formula, system, theory, result
gaseous In2(C8H18As)2(Et)4 (C8H18As has SMILES CC(C)(C)[As-]C(C)(C)C), "from the crystal with space group P2/c, 2 formula units per primitive cell", rev-vdW-DF2, dipole moment 0.00 D; average length of the In–C bonds 2.216 Å; average length of the In–As bonds 2.743 Å
single gas-phase pair of neutral Ta and Au atoms, "μ < 0 if Au is δ−, lowest-energy electronic solution found", scalar-relativistic r2SCAN, dipole moment at R = 0.45 Å -2.15 D; dipole moment at R = 0.5 Å -2.86 D; dipole moment at R = 0.6 Å -3.47 D; dipole moment at R = 0.7 Å -4.89 D; dipole moment at R = 0.8 Å -1.48 D; dipole moment at R = 0.9 Å -1.23 D